Calculated properties

PBEsol ΔSCF on r2SCAN+rVV10 geometries gives an F atom (bonded to Zr of the surface) of reacted hexafluorobutadiene (split into C4F4 (on O and Zr) and 2 × F (on Zr)) on bare monoclinic ZrO2(-111) (coverage 0.75 per nm²) (remark: not checked against measurements; other products may be lower) a core-level F 1s binding-energy shift relative to F bonded to C in gaseous C4F6, F-C 1.31 Å of -5.91 eV.
optB88-vdW//rev-vdW-DF2 gives the elementary step SiH3Cl* → SiH2Cl* + H* on the Si termination of tetragonal WSi2(112) at 8.0 nm⁻² Cl precoverage (1.24 nm² cell) (remark: the same calculation in rev-vdW-DF2 missed its lab check on clean surfaces' barriers; the surface itself rearranges; the layer rearranges into a lower form than its reference; the layer rearranges into a higher form than its reference, and a lower one may exist; the layer has a lower arrangement that the search missed; may include a further rebuilding of the surface) a reverse activation energy relative to the separately adsorbed products of 1.22 eV.